First-principles data

Compound & Symmetry & Theory & NLO coefficient d$_{powder}$ [pm/V] & Maximum SHG coefficient d for parallel pump and harmonic polarizations [pm/V] & Miller's ratio [pm/V] \\
\hline
GaTe & R3m & r2SCAN & 38.8 & 55.5 & 0.090 \\
Zn$_{3}$Ga$_{2}$Se$_{6}$ & R3, No. 146 & r2SCAN & 17.4 & 39.2 & 0.106 \\
SrCaGe$_{2}$N$_{4}$ & I$\bar{4}$, No. 82 & r2SCAN & 8.14 & 11.1 & 0.106 \\
CsTaB2O6 & Pmn21 & r2SCAN & 0.31 & 0.63 & 0.029 \\
Sr4BiAsO & I4mm & r2SCAN & 7.29 & 10.5 & 0.028 \\
iodyl fluoride (IO$_{2}$F) & P2$_{1}$2$_{1}$2$_{1}$, No. 19 & r2SCAN & 5.91 & 8.07 & 0.196 \\
calcium hexafluoroarsenate (Ca(AsF$_{6}$)$_{2}$) & P$\bar{4}$m2, No. 115 & r2SCAN & 0.27 & 0.37 & 0.328 \\
BaZn(BO$_{3}$)F & P$\bar{6}$, No. 174 & r2SCAN & 1.38 & 2.00 & 0.201 \\